Calculated properties

amorphous Ta2O5 with 4.7 OH per nm², N atom (bonded to 2 C and Si, and to Ta of the surface) of intact adsorbed SiMe3(NMe2), coverage 0.79 per nm² by r2SCAN ΔSCF on r2SCAN+rVV10 geometries (remark: its lab check passed, but had no case like this; one small patch, and a learned potential made the glass; the surface is metastable, as it has a lower form; at best metastable, as a reacted form is lower) → core-level N 1s binding energy (from the vacuum level of the adsorbate-free surface, calibrated to one measured line) 403.41 eV
gas-phase dissociative ionization e⁻ + As(iPr)3 → As(iPr)2 + iPr⁺ + 2 e⁻ by r2SCAN-D4//ωB97X-D3(BJ) (remark: not checked against measurements) → thermochemical threshold energy at 0 K 9.57 eV
dissociation of CH2OH* into HCHO* and H* on N-terminated ε-TaN(10-11) by harmonic transition-state theory on optB88-vdW//rev-vdW-DF2 (remark: the same calculation in rev-vdW-DF2 missed its lab check on barriers) → log10 of the forward rate constant in s⁻¹ (200 °C) 9.5, log10 of the forward rate constant in s⁻¹ (300 °C) 10.0, log10 of the forward rate constant in s⁻¹ (400 °C) 10.4, log10 of the backward rate constant in s⁻¹ (300 °C, per site at unit coverages) -6.7
a regular O atom near the interface of amorphous SiO2 on rutile SnO2(101), 0.3 Å into the rutile SnO2 from interface 1, total charge +1, reaction: O-H → H on another O, sought towards the channel's middle by r²SCAN (remark: one path at one site in one model; the reactants have a lower arrangement; only H's modes are counted; not checked against measurements) → zero-point correction to the forward barrier (with hydrogen) -0.148 eV, zero-point correction to the forward barrier (with deuterium) -0.105 eV, zero-point correction to the reverse barrier (with hydrogen) -0.141 eV, zero-point correction to the reverse barrier (with deuterium) -0.100 eV, zero-point correction to the reaction energy (with hydrogen) -0.007 eV, zero-point correction to the reaction energy (with deuterium) -0.005 eV
Li and P co-doped wurtzite GaN (8.33% and 8.33% of cation sites, respectively), zero stress, single Ga40Li4P4N48 SQS, lowest-energy unconstrained switching path found, 48 f.u. reversed by HSE06 on r2SCAN+rVV10 geometries (remark: not checked against measurements) → switching barrier 69.5 meV per formula unit
rhombohedral barium titanate, point defect Li_i by HSE06 (remark: a lower state may be missing; not converged with the cell's size; the host's gap is unsure; this method missed its lab check) → transition level above valence band (+1/0) 3.68 eV, transition level below conduction band (+1/0) 0.48 eV
gaseous SbMe2(OiPr), name: isopropoxodimethylantimony by G0W0@ωB97X-D3(BJ)//ωB97X-D3(BJ) (remark: not checked against measurements) → binding energy of occupied level 14 (counted from the highest, with levels of like energy grouped) 22.1 eV, binding energy of occupied level 15 (counted from the highest, with levels of like energy grouped) 22.7 eV, binding energy of occupied level 16 (counted from the highest, with levels of like energy grouped) 24.3 eV, binding energy of occupied level 17 (counted from the highest, with levels of like energy grouped) 29.9 eV
c-silicon, Au_Si–Sb_Si pair, charge +1, spin 1/2, about Cs symmetry, nucleus: Si with 4 Si at 2.35 to 2.37 Å, 7.81 Å from the atom with the most spin, mean of 2 alike by PBEsol on HSE06 geometries (remark: the ground state is unsure) → net spin on the atom (in its Voronoi cell) 0.017 electrons
clean NiSi(010) (Pnma setting, b the shortest axis), N atom (bonded to C and Ta) of intact adsorbed Ta(NtBu)(NEt2)3, surface coverage 0.44 nm⁻² by r2SCAN ΔSCF on r2SCAN+rVV10 geometries (remark: not checked against measurements; the thin slab distorts; the surface is metastable, as it has a lower form; a charge-transfer final state, so the main line may lie higher) → core-level N 1s binding-energy shift (relative to N bonded to C and Ta in gaseous Ta(NtBu)(NEt2)3, after adding the adsorbate-free surface's work function) 0.35 eV, final-state (screening) part of the N 1s shift (relative to N bonded to C and Ta in gaseous Ta(NtBu)(NEt2)3, after adding the adsorbate-free surface's work function) -1.56 eV
hydrogen-passivated Si0.5Ge0.5(100)-2×1 surface with a single H bonded to every dimer atom, etch step (*Ge)(*GeH)(*Si)Si(OH) + H2O(g) + H2O(g) → (*Ge)(*Si)Si(OH)2 + *GeH2 + H2O(g) (H2O breaking the Si-Ge dimer bond, with a second H2O as the proton's relay), reactant geometry at Si: r(Si–O) = 1.66, r(Si–Si) = 2.36, r(Si–Ge) = 2.40 and 2.46 Å, scissile bond 2.46 Å, A_cell = 1.22 nm² by r2SCAN+rVV10 (remark: one random arrangement of the alloy; the saddle may be that of another motion) → zero-point correction to the activation barrier (from the adsorbed state) -0.05 eV, zero-point correction to the transition-state energy (relative to the separated reactants) 0.14 eV
baddeleyite (zirconia), C_O–Ta_Zr pair, charge 0, spin 1/2, on the O site with 4 Zr at a mean 2.21 Å, about C1 symmetry, nucleus: O with 3 Zr at 2.05 to 2.18 Å, 2.95 Å from the atom with the most spin by r2SCAN on HSE06 geometries (remark: this charge is never the stable one; in a test radical the isotropic part was over 25% off the all-electron value) → isotropic ¹⁷O hyperfine coupling a -8.09 MHz, axial ¹⁷O hyperfine coupling b (A∥ = a + 2b) -3.79 MHz
reactant complex of the gas-phase oxidative addition Ru(Me-amd)2(CO) + CH4 → RuH(Me-amd)2(CH3)(CO), singlet; Me-amd: N,N'-dimethylacetamidinate by PW6B95-D3(BJ)//ωB97X-D3(BJ) (remark: not checked against measurements) → enthalpy at 298 K relative to the separated reactants -20.0 kJ/mol
amorphous mixed oxide of indium, gallium and zinc in the atomic proportions 2:3:1, In atom (bonded to 4 O at 2.05 to 2.14 Å), pristine, quenched model 3 by HSE06 on r2SCAN geometries (remark: such values missed their lab check, which had only other elements; a learned potential made the glass; the sign means little, as η is near 1) → quadrupole coupling C_Q of ¹¹⁵In -279 MHz
clean GaN(10-10) surface, reaction NH2N(CH3)2(g) → NH2* + N(CH3)2* (dissociative adsorption; NH2 goes to the N atom and N(CH3)2 to the Ga atom) at two top atoms that face each other across a trough (bare Ga and bare N), 1.32 nm² supercell by ωB97M-V//r2SCAN+rVV10 (remark: not checked against measurements) → adsorption energy before reaction (negative if bound) -2.34 eV, reaction energy (from the separated reactants to the product) -1.66 eV
single Zr atom on freestanding 1T-SnS2 monolayer with two S vacancies at nearest sites on opposite faces, adsorbed state, 46-atom supercell of the sheet by HSE06+rVV10 on r2SCAN+rVV10 geometries → highest filled level relative to the vacuum (on the atom's side) -6.27 eV, lowest empty level relative to the vacuum (on the atom's side) -4.65 eV
the reaction SiH3CH3* → SiH2CH3* + H* on Si-terminated C54-TiSi2(111) precovered with 10.3 CH3 per nm², 1.36 nm² cell by harmonic transition-state theory on optB88-vdW//rev-vdW-DF2 (remark: the same calculation in rev-vdW-DF2 missed its lab check on clean surfaces' barriers; the layer has a lower arrangement that the search missed; the barrier may be too high, as the path starts above the reactants' lowest state; the surface itself rearranges; counts from the reactant's rearranged layer; may include a further rebuilding of the surface) → log10 of the reaction probability per collision from the gas (300 °C, if the layer doesn't block it) -22.6
rutile-phase TiO2 containing 1 Sr and 2 Ta in place of Ti atoms per 16 formula units, most stable configuration found, fully relaxed cell, P1 symmetry by r2SCAN+rVV10 (remark: not checked against measurements; the rutile cell can't hold a distortion that may lower it) → largest displacement of O from its ideal site 0.48 Å
anatase (titanium dioxide), point defect Mn_Ti, net magnetization 4 μB (q = -1), 5 μB (q = -2) by r²SCAN (remark: one charge would lose its carrier to a band; the host also self-traps holes; such energies were too low in their lab check) → vertical emission energy if radiative (hole capture at charge -2) 1.73 eV
MoSi2 in I4/mmm, interstitial Pd by optB86b-vdW on r2SCAN geometries (remark: not checked against measurements; may not be converged with the cell's size) → solution energy (against bulk Pd) 3.79 eV
amorphous indium zinc oxide with an atomic In:Zn ratio of 1:5, O atom (bonded to 4 Zn; 2.79 Å from the defect) at two interstitial H from a split H2 (charge 0; as one H on metal and a hydroxyl; the metals nearest to either H are Zn at 1.6 Å, Zn at 2.4 Å, Zn at 2.5 Å, In at 2.6 Å and In at 2.7 Å) by r²SCAN (remark: not checked against measurements; a learned potential made the glass; includes a lasting rearrangement of the glass; with the core hole its sign may differ) → initial-state O 1s binding-energy shift (relative to its element's mean in the defect-free film) 0.35 eV, initial-state O 1s binding-energy shift (relative to the same atom without the defect) 0.21 eV
H3O⁺-mediated Si–N bond hydrolysis in SiF3–N(CH3)2 (SiCN cluster model) in aqueous solution, 3 added explicit waters, c(etchant) = 1 mol/L, along the associative path by r2SCAN-D4/SMD//B3LYP-D4 (remark: this method missed its lab check; ωB97M-V's Si-N barriers are far below those from measured etch rates) → Gibbs energy barrier at 25 °C (largest rise from the reactants or any minimum reached first, even off the path) 56.8 kJ/mol, log10 of the Eyring rate per bond in s⁻¹ (25 °C, 1 mol/L of etchant) 2.8
short-circuited HfN(111)/Zn0.67Mg0.33O(0001)/HfN(111) capacitor with a wurtzite film and Hf-terminated electrodes, t = 8 cation planes, chain-ordered alloy with zigzag chains of the less abundant cation, B1 HfN lattice-matched to the film by strain, single domain, numbering starting at the interface P points away from by r2SCAN+rVV10 (remark: not checked against measurements; an interface reacted) → out-of-plane polar cation-anion offset in cation plane 7 0.64 Å, out-of-plane polar cation-anion offset in cation plane 8 -2.01 Å
HfSiO4 (hafnium silicate) in I41/amd, #141, point defect Mg_Si by HSE06 → distance from the Mg atom to its nearest neighbour, O (charge +2) 1.85 Å, displacement of the Mg atom from the lattice site (charge +2) 1.67 Å, distance from the Mg atom to its nearest neighbour, O (charge +1) 1.82 Å, displacement of the Mg atom from the lattice site (charge +1) 1.55 Å, distance from the Mg atom to its nearest neighbour, O (charge -2) 1.84 Å, displacement of the Mg atom from the lattice site (charge -2) 0.00 Å
Hf_i in amorphous Ni60Nb40, geometry-optimized from the largest cavities, site average by r²SCAN (remark: a learned potential made the glass) → Bader charge of Hf (at rest) 1.36 e, Bader volume of Hf (at rest) 13.5 Å³, magnetic moment of Hf (at rest) 0 μB, distance from Hf to its nearest atom (at rest) 2.52 Å